DFT results

ordinary Si-O bond in the near-interface region of a-SiO2 on a-InGaZnO4, model 2, 0.8 Å into the amorphous SiO2 from interface 2, total charge 0, reaction: Si-O + H2 → Si-H + H-O by HSE06 + transition-state theory with a kT/h prefactor (remark: one path at one site in one model; an end point may not be fully relaxed; more than one step, with one saddle converged; the path dips below its start; not checked against measurements) -> base-10 logarithm of the zero-point-corrected forward rate in s⁻¹ at 125 °C -7.7, base-10 logarithm of the zero-point-corrected forward rate in s⁻¹ at 400 °C 1.0
an O vacancy in amorphous In-Zn oxide (In:Zn = 5:1), 174-atom sample no. 3, Fermi level at the conduction band minimum, against ½O2 by HSE06 (remark: a learned potential made the glass; not checked against measurements; corrected for the glass's own relaxation) -> formation plus migration energy for long-range diffusion, from the lowest-energy site, charge state +2 2.30 eV
fully strained (unrelaxed in-plane) epitaxial Ag layer on Pt(110) by r2SCAN+rVV10 (remark: this method missed its lab check on wetting; the slab's magnetism may be an artefact) -> layer 1 addition energy per atom, relative to the equilibrium bulk metal (negative: wets) -0.64 eV, energy cost per atom of growing monolayer 2 from strain-free bulk metal -0.05 eV, surface energy change Δγ at 1 ML, with the film metal referenced to its bulk -0.94 J/m², E_b per atom at 1 ML vs. free atoms (positive = bound) 3.81 eV, energy per atom to bury the first monolayer beneath the top substrate layer 0.72 eV
copper (Fm-3m), bound vacancy–iodine pair, I at a site neighboring 12 Cu by r²SCAN -> Bader charge on I -0.19 e, volume of the I atom's Bader basin 19.6 Å^3
[WO4]²⁻ + H4SiO4 ⇌ [WO3(H2SiO4)]²⁻ + H2O in water, ligand, in any protonation state: silicate by r2SCAN-D4/SMD//B3LYP-D4 with no outer waters (remark: not checked against measurements, and ωB97M-V/SMD's mean absolute error on binding constants is 8.1 log units) -> log10(K_eq) at T = 25 °C -3.5
surface reaction BH3(ads) + Cl(ads) → BH2(ads) + HCl(ads) on Rh(111) bearing 6.0 preadsorbed Cl per nm², slab cell with a surface area of 1.01 nm² by RPBE//rev-vdW-DF2 (remark: the barrier may be too high, as the path starts above the reactants' lowest state; the layer rearranges into a higher form than its reference, and a lower one may exist; only an estimate, as no saddle converged) -> reaction barrier referenced to the separately adsorbed reactants 1.21 eV, activation barrier for the back reaction starting from separately adsorbed products 0.95 eV
reaction iPr-dad* → CH3CH(CH3)NCHCHNC(CH3)CH3* + H* on Ni/Si-terminated NiSi(111), iPr-dad: 1,4-diisopropyl-1,4-diazabutadiene by rev-vdW-DF2 (remark: this method missed its lab check) -> saddle-point energy with respect to the gaseous reactant -2.14 eV
o-Hf0.5Zr0.5O2(100) on a-SiO2, Hf atom (bonded to 6 O at 1.95 to 2.39 Å and 1 H at 1.97 Å; bonded to the added H; 1.4 Å into the orthorhombic Hf0.5Zr0.5O2 from the interface) at interstitial H (charge -1; 1.1 Å into the orthorhombic Hf0.5Zr0.5O2 from the interface) in a stack by HSE06 (remark: one small model of the interface; the alloy is an ordered stand-in) -> net charge on Hf from ground-state IAO population analysis 1.47 e
16-formula-unit cell of α-PbO2-phase TiO2 containing 1 Ga and 1 Ta in place of Ti atoms, most favorable arrangement found, no external stress by LDA (remark: the same calculation in r2SCAN+rVV10 missed its lab check; these methods wrongly put other TiO2 phases below rutile; the α-PbO2-type cell's phonons weren't tested) -> total energy with respect to the rutile phase -27.1 meV per formula unit
amorphous multicomponent oxide with In, Ga and Zn cations in a mole ratio of 3:1:2, In atom (neighbours O at 2.06, 2.12, 2.17, 2.20 and 2.25 Å; nearest metal Zn at 3.04 Å; 2.66 Å from the defect) at interstitial H (charge +1; as a hydroxyl; nearest metals Zn at 2.4 Å, In at 2.7 Å, In at 2.7 Å, In at 2.7 Å and Ga at 3.4 Å) by LAK on r2SCAN geometries (remark: such values missed their lab check, which had only other elements; a learned potential made the glass) -> indium-115 quadrupolar coupling C_Q -297 MHz, asymmetry η_Q of the quadrupole coupling tensor 0.73
amorphous Al2O3 with 7.2 F per nm², surface Al atom (bonded to 4 O and F, and to O of the adsorbate; 1.7 Å below the adsorbate-free surface's top heavy atom) beside intact adsorbed HCOOH, coverage 0.90 per nm² by HSE06 ΔSCF on r2SCAN+rVV10 geometries (remark: its lab check passed, but had no case like this; one small patch, and a learned potential made the glass; the surface is metastable, as it has a lower form) -> ΔBE(Al 2p3/2) vs. the substrate peak 0.75 eV
hydrogen-covered silicon (111) surface, reaction H* + H* → H2(g) (recombinative desorption) at two neighbouring top atoms (Ge-H and Ge-H), in-plane supercell area 1.15 nm² by HSE06-D3(BJ)//r2SCAN+rVV10 (remark: r2SCAN+rVV10 missed its lab check on barriers) -> activation energy 1.90 eV, backward barrier from the adsorbed products 0.15 eV, overall energy barrier including desorption (largest rise from any state to a later one) 1.90 eV
NBr + Br⁻ channel of DEA to gaseous NBr2 by CCSD(T)//ωB97X-D3(BJ) (remark: not checked against measurements) -> thermochemical threshold at 0 K -1.74 eV
Ta in place of Hf paired with N in place of O at the 180° domain wall on (010) in polar orthorhombic (Pca21) HfO2, with the tetragonal pattern kept and the polar layers in register, charge 0, defect at (0, 0, 0) and (0.25, -0.25, 0.25) of the non-polar parent's cell, 3-fold O site, one defect per 53 Å² of wall by r2SCAN+rVV10 (remark: not checked against measurements) -> trapping energy of the defect at the domain wall, positive if attractive 0.107 eV, absolute value of the defect energy difference between the two domains 0.485 eV
vapor-phase conversion of MoO2Br2 and SiH2I2 into MoO2BrI and SiH2BrI by exchange of ligands by ωB97M-V//ωB97X-D3(BJ) (remark: not checked against measurements) -> Δ_rH(298 K) -5.3 kJ mol⁻¹, Gibbs free energy change for the reaction at 100 °C and 1 bar -9.6 kJ mol⁻¹, Gibbs free energy change for the reaction at 200 °C and 1 bar -10.7 kJ mol⁻¹, Gibbs free energy change for the reaction at 300 °C and 1 bar -11.9 kJ mol⁻¹, Gibbs free energy change for the reaction at 400 °C and 1 bar -13.0 kJ mol⁻¹
CoAl thermal ALD (CpCo(CO)2 → AlI3 → H2) on Al/Co-terminated CoAl(110), doses: 10 Pa for 2 s then 100 Pa for 10 s then 100 Pa for 10 s, with 5 s purges by a mean-field microkinetic model on RPBE//rev-vdW-DF2 (worse than guessing on published processes) (remark: this model missed its lab check; the model has no sink for the precursor's carbon, so any that stays limits growth) -> bottom of the ALD process temperature window, scan of 50–400 °C 375 °C